HSE06 run on corundum (alumina), tantalum in an interstitial position, charge +1, spin 1, about S6 symmetry, nucleus: Ta with 6 O at 2.15 Å and 2 Al at 2.30 Å, part of the defect and with the most spin (remark: transition-metal guests' couplings missed their lab check; much of the isotropic part may be the PAW potential's error; the PAW potential made test molecules' isotropic parts too large; the orbital term is left out, and may be large; the isotropic part lacks core polarization; in a test radical the isotropic part was over 25% off the all-electron value) finished: smallest-magnitude principal value of the ¹⁸¹Ta hyperfine coupling tensor = -495 MHz, intermediate-magnitude principal value of the ¹⁸¹Ta hyperfine coupling tensor = -495 MHz, principal ¹⁸¹Ta hyperfine coupling constant (largest in magnitude) = -543 MHz